Computed values

HSE06 run on Ba2CdReO6 [Fm-3m] finished: largest magnitude of the magnetisation integrated over one Re-centred atomic sphere = 0.45 Bohr magnetons
HSE06 run on RbFe(SeO3)(SeO4) [R-3m] finished: largest magnitude of the magnetisation integrated over one Fe-centred atomic sphere = 4.03 Bohr magnetons, largest magnitude of the magnetisation integrated over one O-centred atomic sphere = 0.11 Bohr magnetons
HSE06 run on ScVCl6 [C2/c] finished: largest magnitude of the magnetisation integrated over one V-centred atomic sphere = 1.75 Bohr magnetons
HSE06 run on TlCdMnCl5 [C2/c] finished: largest magnitude of the magnetisation integrated over one Mn-centred atomic sphere = 4.34 Bohr magnetons